{"formula": "rhombohedral Sm₃CeK₃S₈", "sg": "R3̄m", "xc": "r²SCAN+rVV10 shifted to the HSE06 gap", "refractive index at 589 nm (across c)": 2.37, "refractive index at 589 nm (along c)": 2.12}